We ran r²SCAN on the (201) surface of AcAsS (space group P4mm, No. 99) (remark: may be polar) and found that its specific surface energy is 0.70 J m-2.